Within DD-r2SCAN, the Y-Ta pair (Y_Zr–Ta_Zr) in monoclinic O2Zr (in its lowest form at each charge) (remark: not checked against measurements) is found to have a V_rel (q = 0) of 2.1 Å^3, a biaxial strain coefficient of the formation energy, (001) plane, tensile strain positive, charge state q = 0 of -30 meV/% and a strain derivative of the defect formation energy under uniaxial tension along [100], charge state 0 of -13 meV/%.
Within DD-r2SCAN, the O-Mg pair (O_As–Mg_Ga) in AsGa (in its lowest form at each charge) is found to have a V_rel (q = 0) of -10.3 Å^3, a min. slope of formation energy vs. (001) biaxial tensile strain across orientational variants of the defect, charge 0 of 41 meV/%, a (dE_f/dε_∥)_max over orientations, (001) biaxial strain, tension positive, q = 0 of 84 meV/%, a dE_f/dε for uniaxial stress ∥ [110] (ε > 0 in tension, q = 0, min. over orientations) of -8 meV/% and a highest slope of formation energy vs. tensile strain among defect orientations, uniaxial stress along [110], charge 0 of 76 meV/%.
The Y-Si pair (Y_La–Si_La) in hexagonal La2O3 (P-3m1, No. 164) (in its lowest form at each charge) was studied in HSE06 hybrid DFT (remark: not checked against measurements), where its trace of the relaxation volume tensor for q = +1, E_F at the VBM equals -6.3 Å^3, its trace of the relaxation volume tensor for q = +1, E_F at the CBM equals -5.5 Å^3, its ∂E^f/∂ε_biax, (001) plane, tensile ε > 0, q = +1, E_F = VBM equals 362 meV/% and its strain sensitivity of the charged-state formation energy at the VBM, q = +1, uniaxial tensile stress along [100], signed per unit tensile strain equals 61 meV/%.
Within HSEsol, Si on Hf's site next to Si on Hf's site in HfSiO4 (I41/amd) (in its lowest form at each charge) (remark: not checked against measurements) is found to have a V_rel (q = 0) of -11.5 Å^3, a biaxial strain coefficient of the formation energy, (001) plane, tensile strain positive, charge state q = 0 of 145 meV/%, a dE_f/dε for uniaxial stress ∥ [100] (ε > 0 in tension, q = 0, min. over orientations) of -102 meV/% and a highest slope of formation energy vs. tensile strain among defect orientations, uniaxial stress along [100], charge 0 of 239 meV/%.
Within DD-r2SCAN, a native In interstitial in InP (in its lowest form at each charge) is found to have a trace of the relaxation volume tensor for q = +2, E_F at the VBM of 31.5 Å^3, a trace of the relaxation volume tensor for q = +2, E_F at the CBM of 59.5 Å^3, a ∂E^f/∂ε_biax, (001) plane, tensile ε > 0, q = +2, E_F = VBM of -127 meV/% and a strain sensitivity of the charged-state formation energy at the VBM, q = +2, uniaxial tensile stress along [110], signed per unit tensile strain of -63 meV/%.
Within r2SCAN meta-GGA, Al on C's site next to Si on C's site in C (Fd-3m) (in its lowest form at each charge) (remark: the pair may not be bound) is found to have a V_rel (q = 0) of 18.0 Å^3, a biaxial strain coefficient of the formation energy, (001) plane, tensile strain positive, charge state q = 0 of -905 meV/%, a dE_f/dε for uniaxial stress ∥ [110] (ε > 0 in tension, q = 0, min. over orientations) of -555 meV/% and a highest slope of formation energy vs. tensile strain among defect orientations, uniaxial stress along [110], charge 0 of -337 meV/%.
Within DD-r2SCAN, Li on Al's site next to Y on Al's site in wurtzite AlN (P63mc) (in its lowest form at each charge) (remark: not checked against measurements) is found to have a trace of the relaxation volume tensor for q = -2, E_F at the VBM of 15.9 Å^3, a trace of the relaxation volume tensor for q = -2, E_F at the CBM of 1.9 Å^3, a ∂E^f/∂ε_biax, (001) plane, tensile ε > 0, q = -2, E_F = VBM of -689 meV/%, a strain derivative of the defect formation energy for uniaxial stress along [100] (tensile strain positive), charge state -2, E_F at the VBM, minimum over defect orientations of -254 meV/% and an upper limit over orientations of the formation energy vs. tensile strain slope, uniaxial stress along [100], charge -2, Fermi energy at the valence band edge of -241 meV/%.
A Sc atom occupying a Sn lattice site in tetragonal rutile O2Sn (in its lowest form at each charge) was studied in DD-r2SCAN (remark: not checked against measurements), where its trace of the relaxation volume tensor for q = +1, E_F at the VBM equals 4.5 Å^3 and its trace of the relaxation volume tensor for q = +1, E_F at the CBM equals 13.1 Å^3.
Within DD-r2SCAN, the Te-Sn pair (Te_Si–Sn_Si) in Si (in its lowest form at each charge) is found to have a trace of the relaxation volume tensor for q = +1, E_F at the VBM of 23.6 Å^3, a trace of the relaxation volume tensor for q = +1, E_F at the CBM of 20.9 Å^3, a ∂E^f/∂ε_biax, (001) plane, tensile ε > 0, q = +1, E_F = VBM of -185 meV/%, a strain derivative of the defect formation energy for uniaxial stress along [110] (tensile strain positive), charge state +1, E_F at the VBM, minimum over defect orientations of -105 meV/% and an upper limit over orientations of the formation energy vs. tensile strain slope, uniaxial stress along [110], charge +1, Fermi energy at the valence band edge of -68 meV/%.
Within DD-r2SCAN, the Si-C pair (Si_C–C_Si) in 4H-CSi (in its lowest form at each charge) (remark: not checked against measurements) is found to have a V_rel (q = 0) of 4.8 Å^3, a biaxial strain coefficient of the formation energy, (001) plane, tensile strain positive, charge state q = 0 of -124 meV/%, a dE_f/dε for uniaxial stress ∥ [100] (ε > 0 in tension, q = 0, min. over orientations) of -52 meV/% and a highest slope of formation energy vs. tensile strain among defect orientations, uniaxial stress along [100], charge 0 of -45 meV/%.
He at an interstitial site in RhSi (Pnma, No. 62) (most stable site, He next to 4 Si and 5 Rh) was studied in r2SCAN meta-GGA (remark: rough, from a coarse k-mesh), where its V_rel equals 5.7 Å^3.
The Lu-C pair (Lu_Hf–C_O) in monoclinic HfO2 (P21/c, No. 14) (in its lowest form at each charge) was studied in r2SCAN meta-GGA (remark: not checked against measurements), where its V_rel (q = 0) equals 7.7 Å^3.
Within RPBE, the vacancy-B pair (V_C–B_C) in rock salt CTa (in the lowest form on its migration path) (remark: a rival form or path lies close; not checked against measurements) is found to have a V_rel of 0.4 Å^3.
Within DD-r2SCAN, the Cd-Be pair (Cd_Ga–Be_Ga) in GaN (in its lowest form at each charge) (remark: the pair may not be bound; not checked against measurements) is found to have a trace of the relaxation volume tensor for q = -2, E_F at the VBM of 2.5 Å^3, a trace of the relaxation volume tensor for q = -2, E_F at the CBM of -9.6 Å^3, a ∂E^f/∂ε_biax, (001) plane, tensile ε > 0, q = -2, E_F = VBM of 3 meV/%, a strain derivative of the defect formation energy for uniaxial stress along [100] (tensile strain positive), charge state -2, E_F at the VBM, minimum over defect orientations of -4 meV/% and an upper limit over orientations of the formation energy vs. tensile strain slope, uniaxial stress along [100], charge -2, Fermi energy at the valence band edge of 6 meV/%.
C on O's site next to Ge on Ga's site in β-Ga2O3 (C2/m) (in its lowest form at each charge) was studied in HSE06 hybrid DFT (remark: not checked against measurements), where its trace of the relaxation volume tensor for q = +1, E_F at the VBM equals 4.0 Å^3, its trace of the relaxation volume tensor for q = +1, E_F at the CBM equals 11.4 Å^3, its ∂E^f/∂ε_biax, (001) plane, tensile ε > 0, q = +1, E_F = VBM equals -228 meV/% and its strain sensitivity of the charged-state formation energy at the VBM, q = +1, uniaxial tensile stress along [100], signed per unit tensile strain equals -96 meV/%.
Within r2SCAN meta-GGA, the vacancy-Li pair (V_Be–Li_Be) in wurtzite BeO (P63mc, No. 186) (in its lowest form at each charge) (remark: the pair may not be bound; not checked against measurements) is found to have a trace of the relaxation volume tensor for q = -2, E_F at the VBM of 8.8 Å^3, a trace of the relaxation volume tensor for q = -2, E_F at the CBM of -7.0 Å^3, a ∂E^f/∂ε_biax, (001) plane, tensile ε > 0, q = -2, E_F = VBM of -405 meV/% and a strain sensitivity of the charged-state formation energy at the VBM, q = -2, uniaxial tensile stress along [100], signed per unit tensile strain of -153 meV/%.
Within r2SCAN meta-GGA, the F-Zn pair (F_i–Zn_In) in bixbyite In2O3 (in its lowest form at each charge) (remark: not checked against measurements) is found to have a trace of the relaxation volume tensor for q = -1, E_F at the VBM of 2.8 Å^3 and a trace of the relaxation volume tensor for q = -1, E_F at the CBM of -2.6 Å^3.
Within r2SCAN meta-GGA, the P-N pair (P_Si–N_O) in zircon (O4SiZr) (in its lowest form at each charge) (remark: not checked against measurements) is found to have a V_rel (q = 0) of -0.4 Å^3, a biaxial strain coefficient of the formation energy, (001) plane, tensile strain positive, charge state q = 0 of -24 meV/%, a dE_f/dε for uniaxial stress ∥ [100] (ε > 0 in tension, q = 0, min. over orientations) of -16 meV/% and a highest slope of formation energy vs. tensile strain among defect orientations, uniaxial stress along [100], charge 0 of -7 meV/%.
Within r2SCAN meta-GGA, As at an interstitial site in alpha-quartz GeO2 (in the lowest form on its migration path) (remark: a rival form or path lies close; not checked against measurements) is found to have a trace of the relaxation volume tensor for q = -1, E_F at the VBM of 35.4 Å^3 and a trace of the relaxation volume tensor for q = -1, E_F at the CBM of 28.8 Å^3.
Diffusion of interstitial F in CoSi2 (Fm-3m, No. 225) (at the highest saddle for diffusion in three dimensions, F next to 1 Si and 1 Co) was studied in r2SCAN meta-GGA (remark: rough, from a coarse k-mesh), where its V_rel equals 12.7 Å^3.
Within DD-r2SCAN, the vacancy-N pair (V_Se–N_Se) in SeZn (in its lowest form at each charge) (remark: not checked against measurements) is found to have a trace of the relaxation volume tensor for q = -1, E_F at the VBM of -52.6 Å^3, a trace of the relaxation volume tensor for q = -1, E_F at the CBM of -63.8 Å^3, a lowest (most negative or least positive) strain derivative of the formation energy among defect orientations, (001) biaxial tension, charge state -1, Fermi level at the valence band maximum of 150 meV/%, a max. slope of formation energy vs. (001) biaxial tensile strain across orientational variants of the defect, q = -1, E_F = VBM of 196 meV/%, a strain derivative of the defect formation energy for uniaxial stress along [110] (tensile strain positive), charge state -1, E_F at the VBM, minimum over defect orientations of 38 meV/% and an upper limit over orientations of the formation energy vs. tensile strain slope, uniaxial stress along [110], charge -1, Fermi energy at the valence band edge of 127 meV/%.
S at an interstitial site in theta-Al2O3 (in the lowest form on its migration path) was studied in DFT (PBEsol) (remark: not checked against measurements), where its trace of the relaxation volume tensor for q = -2, E_F at the VBM equals 17.4 Å^3 and its trace of the relaxation volume tensor for q = -2, E_F at the CBM equals 3.0 Å^3.
Within r2SCAN meta-GGA, the vacancy-O pair (Vac_Al–O_i) in Al3V (I4/mmm, No. 139) (vacancy on the 4d Al site, D022 structure) (remark: it's magnetic in only some functionals) is found to have a point-defect relaxation volume from a 256-site supercell calculation of 3.4 Å^3, a shortest defect–Al distance of 1.87 Å and a d(O–vac) of 1.97 Å.
Diffusion of interstitial F in AlNTi2 (P63/mmc, No. 194) (at the highest saddle for diffusion in three dimensions, F next to 1 Al and 3 Ti, host N displaced off the lattice sites) was studied in r2SCAN meta-GGA (remark: rough, from a coarse k-mesh), where its V_rel equals 13.9 Å^3.
Within HSE06 hybrid DFT, the Zr-Al pair (Zr_Sc–Al_Sc) in cubic O3Sc2 (in its lowest form at each charge) (remark: not checked against measurements) is found to have a trace of the relaxation volume tensor for q = -1, E_F at the VBM of -2.4 Å^3, a trace of the relaxation volume tensor for q = -1, E_F at the CBM of -3.7 Å^3, a lowest (most negative or least positive) strain derivative of the formation energy among defect orientations, (001) biaxial tension, charge state -1, Fermi level at the valence band maximum of 23 meV/%, a max. slope of formation energy vs. (001) biaxial tensile strain across orientational variants of the defect, q = -1, E_F = VBM of 39 meV/%, a strain derivative of the defect formation energy for uniaxial stress along [110] (tensile strain positive), charge state -1, E_F at the VBM, minimum over defect orientations of -17 meV/% and an upper limit over orientations of the formation energy vs. tensile strain slope, uniaxial stress along [110], charge -1, Fermi energy at the valence band edge of 34 meV/%.
Ga on Hf's site next to Si on Hf's site in HfZrO4 (Pc) (an ordered alloy, in its lowest form at each charge) was studied in HSE06 hybrid DFT (remark: not checked against measurements), where its trace of the relaxation volume tensor for q = -1, E_F at the VBM equals 3.4 Å^3, its trace of the relaxation volume tensor for q = -1, E_F at the CBM equals 1.7 Å^3, its ∂E^f/∂ε_biax, (001) plane, tensile ε > 0, q = -1, E_F = VBM equals -132 meV/% and its strain sensitivity of the charged-state formation energy at the VBM, q = -1, uniaxial tensile stress along [100], signed per unit tensile strain equals -92 meV/%.
Within r2SCAN meta-GGA, the P-Bi pair (P_Ge–Bi_Ge) in Ge (in its lowest form at each charge) (remark: the pair may not be bound) is found to have a trace of the relaxation volume tensor for q = +2, E_F at the VBM of 16.7 Å^3, a trace of the relaxation volume tensor for q = +2, E_F at the CBM of 31.6 Å^3, a ∂E^f/∂ε_biax, (001) plane, tensile ε > 0, q = +2, E_F = VBM of -98 meV/% and a strain sensitivity of the charged-state formation energy at the VBM, q = +2, uniaxial tensile stress along [110], signed per unit tensile strain of -48 meV/%.
Within DD-r2SCAN, an Au atom occupying a Si lattice site in zinc blende GeSi (an ordered alloy, in its lowest form at each charge) (remark: the spin is unsure; not checked against measurements) is found to have a V_rel (q = 0) of 5.1 Å^3, a min. slope of formation energy vs. (001) biaxial tensile strain across orientational variants of the defect, charge 0 of -149 meV/%, a (dE_f/dε_∥)_max over orientations, (001) biaxial strain, tension positive, q = 0 of 21 meV/%, a dE_f/dε for uniaxial stress ∥ [110] (ε > 0 in tension, q = 0, min. over orientations) of -116 meV/% and a highest slope of formation energy vs. tensile strain among defect orientations, uniaxial stress along [110], charge 0 of 10 meV/%.
Cd on Ga's site in zinc-blende GaP (F-43m) (in its lowest form at each charge) was studied in DD-r2SCAN (remark: not checked against measurements), where its trace of the relaxation volume tensor for q = -1, E_F at the VBM equals 8.8 Å^3, its trace of the relaxation volume tensor for q = -1, E_F at the CBM equals 11.7 Å^3, its ∂E^f/∂ε_biax, (001) plane, tensile ε > 0, q = -1, E_F = VBM equals -57 meV/% and its strain sensitivity of the charged-state formation energy at the VBM, q = -1, uniaxial tensile stress along [110], signed per unit tensile strain equals -28 meV/%.
The H-vacancy pair (H_i–V_Sb) in GaSb (in its lowest form at each charge) was studied in DD-r2SCAN (remark: not checked against measurements), where its trace of the relaxation volume tensor for q = +2, E_F at the VBM equals 17.1 Å^3, its trace of the relaxation volume tensor for q = +2, E_F at the CBM equals 63.5 Å^3, its ∂E^f/∂ε_biax, (001) plane, tensile ε > 0, q = +2, E_F = VBM equals -68 meV/%, its strain derivative of the defect formation energy for uniaxial stress along [110] (tensile strain positive), charge state +2, E_F at the VBM, minimum over defect orientations equals -36 meV/% and its upper limit over orientations of the formation energy vs. tensile strain slope, uniaxial stress along [110], charge +2, Fermi energy at the valence band edge equals -30 meV/%.
Within DFT (PBEsol), Nb on W's site next to a vacancy of W in W (Im-3m) (in the lowest form on its migration path) (remark: this method missed its lab check) is found to have a V_rel of -3.9 Å^3.
Ga at an interstitial site in rhombohedral AlLaO3 (in the lowest form on its migration path) was studied in DFT (PBEsol) (remark: rough, as the host's stress is far from linear; a rival form or path lies close; not checked against measurements), where its trace of the relaxation volume tensor for q = +1, E_F at the VBM equals 22.6 Å^3 and its trace of the relaxation volume tensor for q = +1, E_F at the CBM equals 21.4 Å^3.